DFT results

Formula; Symmetry; Case; Functional; Remark; Result
zinc-blende Ge0.5Si0.5; -; Bi_Ge, ordered model, q = +1, n_def = 1×10²⁰ cm⁻³, without phonon-carrier scattering; PBEsol (partly with r2SCAN force constants) + T-matrix and Boltzmann transport; "the same calculation in r2SCAN missed its lab check on dopants that give free carriers; the real, disordered material conducts heat much less well"; "relative decrease in lattice thermal conductivity κ_L at 300 K 63 %; added lattice thermal resistivity Δ(1/κ_L) at 300 K 16 m K/kW"
amorphous SiO2 with 4.1 F per nm²; -; "C atom (in C2H4O; bonded to 3 H and C) of reacted MeCHO (inserted into a surface Si-O bond), coverage 0.69 per nm²"; r2SCAN+rVV10; "one small patch, and a learned potential made the glass; the surface is metastable, as it has a lower form; other products may be lower"; "bond length d(C-H) 1.09 Å; C–C bond length 1.51 Å; vertical distance above the highest heavy atom of the adsorbate-free surface 0.3 Å"
sapphire (alumina); -; Sn_Al, direction-averaged, q = +1, n_def = 1e20 cm⁻³, carrier-phonon scattering not included; r2SCAN + T-matrix and Boltzmann transport; "this method missed its lab check on dopants that give free carriers; the defect's scattering is probably a little low"; "k_L (T = 300 K, boundary scattering length 20 nm) 11.1 W/(m K); k_L (T = 300 K, boundary scattering length 100 nm) 17.0 W/(m K); k_L (T = 300 K, boundary scattering length 1000 nm) 24.3 W/(m K)"
gas-phase reaction Pb(OEt)4 → PbH(OEt)3 + MeCHO; -; -; CCSD(T)//PBE0-D3(BJ); not checked against measurements; molar enthalpy of reaction, Δ_rH_m, at 298 K 49.5 kJ mol⁻¹
amorphous In-Ga-Zn oxide (In:Ga:Zn = 2:1:2); -; "12 O atoms (those within 4 Å of the defect) at an O vacancy holding one H (charge +1; as H on metal; the missing O was bonded to 1 In, 1 Ga and 1 Zn; nearest metals Ga at 1.6 Å, Zn at 2.0 Å, In at 2.4 Å, Zn at 3.5 Å and Zn at 3.7 Å)"; r²SCAN; "not checked against measurements; a learned potential made the glass; without the cell's charged background, about 0.2 eV higher per unit of positive charge"; average O 1s XPS binding-energy shift (initial-state approximation, referenced to the same atoms without the defect) 0.23 eV
amorphous oxide of Ga and Zn in the atomic ratio 1:2; -; "O atom (bonded to 1 Ga and 2 Zn; 3.54 Å from the defect) at an O vacancy (charge 0; the missing O was bonded to 2 Ga and 1 Zn; nearest metals Ga at 1.5 Å, Ga at 1.6 Å, Zn at 2.0 Å, Zn at 2.7 Å and Zn at 3.6 Å)"; r²SCAN; "such values missed their lab check; a learned potential made the glass"; "C_Q(¹⁷O) 5.14 MHz; asymmetry parameter η of the electric field gradient tensor 0.11"
splitting of NH2NH* into NH2* + NH* on the mixed hafnium/nitrogen-terminated HfN(100) surface; -; -; rev-vdW-DF2; "this method missed its lab check; the program warned about an electronic state"; forward activation barrier from the adsorbed reactant 0.67 eV
5-layer stack of WS2 in AbA BcB AbA BcB CaC stacking; -; stacking order: bottom → top, anions: uppercase; r2SCAN+rVV10; not checked against measurements; "E_CBM(0.53 Γ→K) − E_vac (top side) -4.134 eV; fraction of the CBM probability density in layer 1 from the bottom 11 %; fraction of the CBM probability density in layer 2 from the bottom 24 %; fraction of the CBM probability density in layer 3 from the bottom 40 %; fraction of the CBM probability density in layer 4 from the bottom 20 %; fraction of the CBM probability density in layer 5 from the bottom 5 %"
RhCl3* + AlH2* → AlH2Cl* + RhCl2* on Rh(111); -; -; r2SCAN+rVV10//rev-vdW-DF2; "this method puts whole depositions too far uphill; a bond is so stretched that an adsorbate may be little more than its pieces; the slab's lower magnetic state isn't used"; reaction energy for separately adsorbed reactants and products -1.06 eV
polar orthorhombic (Pca21) ZrO2 with Sc on 3.12% of the cation sites and Ta on 3.12% of the cation sites; -; fully relaxed, single Zr30ScTaO64 SQS; r²SCAN; not checked against measurements; "arithmetic mean of the Voigt and Reuss bulk moduli 203 GPa; polycrystalline shear modulus in the Hill approximation 106 GPa"
bare NiSi(010), in the setting Pnma, whose b is the shortest axis; -; "surface Ni atom (bonded to 4 Si, and to N and Co of the adsorbate; level with the adsorbate-free surface's top heavy atom) beside intact adsorbed Co(CO)3(NO), coverage 0.89 per nm²"; PBEsol ΔSCF on r2SCAN+rVV10 geometries; "its lab check passed, but had no case like this; the thin slab distorts; the surface is metastable, as it has a lower form; partly dissociated, with a bond stretched by over 18%; a bond of the surface opens"; E_B(Ni 2p3/2) − E_B(substrate Ni 2p3/2) -0.59 eV
oxygen-deficient Al-doped rutile TiO2 (2 Ti-site Al and 1 O vacancy in 8 f.u.); -; lowest-energy configuration found, (110) film under +1% biaxial strain, space group Cm, ideal rutile axes with a ≤ b, single domain at 0 K and constant strain; r2SCAN+rVV10 with PBEsol's Born charges and ε∞; "this method missed its lab check; r2SCAN+rVV10 missed a lab check of how strain shifts anatase's soft mode; undoped rutile TiO2 comes out much too soft"; "induced out-of-plane polarisation at a field of 1 MV/cm, in the softer sense 3.39 μC cm⁻²; dielectric energy storage density under 1 MV/cm perpendicular to the film for the softer field sign 1.77 J/cm³"
(0001)-oriented β-Si3N4 with surface concentrations of 6.0 × 10¹⁴ NH2/cm² and 6.0 × 10¹⁴ NH/cm²; -; "surface N atom (bonded to 2 H and Si, and to Al of the adsorbate; donating an H bond to N; level with the adsorbate-free surface's top heavy atom) beside intact adsorbed AlMe3, surface coverage 0.67 nm⁻²"; PBEsol ΔSCF on r2SCAN+rVV10 geometries; its lab check passed, but had no case like this; "binding energy E_b of the nitrogen 1s level with respect to the vacuum level of the surface without adsorbates (calibrated to one measured line) 402.64 eV; E_B(N 1s) − E_B(substrate N 1s) 2.09 eV"
amorphous In-Ga-Zn oxide (In:Ga:Zn = 5:1:6); -; "O atom (bonded to 1 In and 3 Zn; 2.66 Å from the defect) at an O vacancy (charge 0; the missing O was bonded to 1 In and 3 Zn; nearest metals In at 1.5 Å, Zn at 1.5 Å, Zn at 2.4 Å, Zn at 2.9 Å and In at 3.5 Å)"; r²SCAN; "such values missed their lab check; a learned potential made the glass; it may ionize in a larger cell"; "C_Q(¹⁷O) 3.34 MHz; asymmetry parameter η of the electric field gradient tensor 0.18"
Al(CH3)3Br* → Al(CH3)3* + Br* on Mo(110); -; -; rev-vdW-DF2; "this method puts whole depositions too far uphill; an adsorbate has partly split; a pose with a barely broken bond is lower"; reaction energy for separately adsorbed reactants and products -1.24 eV
gaseous SiFClI; -; name: chlorofluoroiodosilyl radical; ωB97X-D3(BJ); -; E_ZPE 0.151 eV
Ga-substitutional Sb in freestanding ML GaTe; -; -; r2SCAN+rVV10+SOC; such values missed their lab check; "(0/-) charge transition level above the VBM 1.61 eV; (0/-) charge transition level below the CBM 0.10 eV; (0/-1) charge transition level relative to the vacuum level -3.80 eV; (-/2-) charge transition level above the VBM 2.15 eV; (-/2-) charge transition level below the CBM -0.44 eV; (-1/-2) charge transition level relative to the vacuum level -3.26 eV"
gas-phase reaction SiF3N(CH3)2 → CH3NCH2 + SiHF3; -; -; ωB97M-V//PBE0-D3(BJ); this method missed its lab check on main-group barriers; one-step enthalpy of activation, 298 K 326.2 kJ mol⁻¹
zinc-blende indium phosphide; F-43m, No. 216; Ru_i, in the energetically most favorable arrangement on its migration route; r²SCAN; "a rival form or path lies close; this method missed its lab check"; defect relaxation volume for q = 0 12.2 Å3
transition state of the gas-phase ligand exchange Ru(C2H5)Cp(CO)2 + AlI3 → RuCpI(CO)2 + Al(C2H5)I2; -; singlet reaction channel; ωB97X-D3(BJ); -; "magnitude of ν_imag 119 cm-1; total Hirshfeld charge of the reactant 1 fragment 0.40 e"
Ga-doped, O-deficient anatase TiO2 (2 Ga_Ti + 1 V_O in 16 f.u.); -; lowest in energy of the arrangements tried, relaxed to σ_ij = 0, P2/m space group; r2SCAN+rVV10; not checked against measurements; "lattice constant along the shortest axis 3.734 Å; second-longest lattice constant 3.809 Å; longest lattice parameter 9.708 Å; cell volume per formula unit 34.52 Å3; largest deviation of an atom from its ideal position 1.21 Å"
wurtzite aluminum nitride; -; (O_N + V_N) complex, charge +1, spin 1/2, about Cs symmetry, nucleus: Al with 3 N at 1.87 to 1.90 Å, 3.1 Å from the atom with the most spin, mean of 2 alike; r2SCAN on HSE06 geometries; -; "quadrupole coupling constant C_Q(²⁷Al) 8.85 MHz; ∫(ρ↑ − ρ↓) dV over the atom's Voronoi cell 0.145 electrons"
the gas-phase reaction SnH3(NiPr2) → SnH3 + NiPr2; -; -; a collision-limit estimate on ωB97M(2)//PBE0-D3(BJ); not checked against measurements; "upper bound on log10(k∞/s⁻¹) at 200 °C -8.9; upper bound on log10(k∞/s⁻¹) at 300 °C -4.0; upper bound on log10(k∞/s⁻¹) at 400 °C -0.7"
silicon (Si); Fd-3m, No. 227; glide on (111) with slip vector 1/2[1-10], shuffle set, 2% biaxial compressive strain in the slip plane; LDA on r2SCAN geometries; not checked against measurements; γ_usf with in-plane atomic positions held fixed and relaxation along the plane normal 1395 mJ/m²
gaseous BH2(AsH3); -; name: (arsine)dihydridoboron; binary-encounter-Bethe (BEB) theory on Hartree-Fock orbitals with an ωB97M-V threshold; not checked against measurements; "Maxwellian EII rate coefficient at kT_e = 2 eV 9.3e-16 m³/s; Maxwellian EII rate coefficient at kT_e = 3 eV 4.2e-15 m³/s; Maxwellian EII rate coefficient at kT_e = 5 eV 1.8e-14 m³/s; Maxwellian EII rate coefficient at kT_e = 10 eV 7.2e-14 m³/s"
clean silicon (001) surface with a 2×1 reconstruction; -; "reaction PH3(g) → PH2* + H* (dissociative adsorption; PH2 goes to the Si atom and H to the P atom) at the two atoms of one dimer (bare Si and bare P), periodic surface cell, 2.36 nm²"; RPBE//r2SCAN+rVV10; "r2SCAN+rVV10 missed its lab check on barriers; a lower path may exist; the adsorbed state is at another site"; activation barrier relative to the adsorbed state 1.00 eV
zinc blende Ga0.75Sc0.25N with Y on 16.7% of the cation sites; -; stress-free, one quasi-random Ga28Sc12Y8N48 cell; r2SCAN+rVV10; not checked against measurements; lattice parameter a 4.707 Å
slab model of the monoclinic Hf0.5Zr0.5O2 (011) surface (P21/c, free-standing, 5 cation layers); -; alternating Hf/Zr atomic layers, clean surfaces; r2SCAN on r2SCAN+rVV10 geometries; not checked against measurements; "surface energy γ (mean of both faces) 1.80 J/m²; E − E(bulk monoclinic P21/c) 846.0 meV per cation; magnitude of the vacuum potential step across the slab 0.40 eV"
4H-silicon carbide; -; (C_Si + Cl_C) complex, 4H polytype, charge +3, Cs symmetry, local vibrational mode: the 3rd highest of 4, mostly of atoms other than the defect's C, in a phonon gap; PBEsol at r2SCAN's lattice; its lab check passed, but had no case like this; harmonic wavenumber ν̃ 644 cm-1
cleavage of SiH3SiH2* into SiH3* and SiH2* on MnP-type RhSi(011) terminated by Si (axis convention b < a < c); -; -; harmonic transition-state theory on rev-vdW-DF2; "this method missed its lab check on barriers; an adsorbate has partly split; the saddle has no imaginary mode on a rigid slab; the saddle is mainly another motion than the bond's breaking"; "log10 of the rate constant of the forward reaction in s⁻¹ at 200 °C 8.2; log10 of the rate constant of the forward reaction in s⁻¹ at 300 °C 9.0; log10 of the rate constant of the forward reaction in s⁻¹ at 400 °C 9.6"
AlN (wurtzite), Ca content 8.33% and Si content 8.33% of cation sites; -; (0001) epitaxial film, +2% biaxial strain, alloy modeled by one Al40Ca4Si4N48 SQS; HSE06 on r2SCAN+rVV10 geometries; this method missed its lab check; theoretical E_gap (counting any defect levels) 4.20 eV
isolated neutral Co–Cd atom pair; -; pair energy minus the sum of the isolated-atom energies, lowest state found; scalar-relativistic CCSD(T); not checked against measurements; "interaction energy at a separation of 0.8 Å 357.7 eV; interaction energy at a separation of 0.9 Å 226.4 eV; interaction energy at a separation of 1 Å 146.8 eV; interaction energy at a separation of 1.1 Å 95.90 eV; interaction energy at a separation of 1.2 Å 62.79 eV; interaction energy at a separation of 1.5 Å 18.04 eV"